Simulation summary

- H at the Σ11 (113)[1-10] symmetric tilt grain boundary in fcc Ir, one solute atom per 0.86 nm²: DFT-PBEsol (remark: the same calculation in r2SCAN missed its lab check) min E_seg vs. interstitial solute in bulk Ir (E_seg < 0: segregation favored) -0.38 eV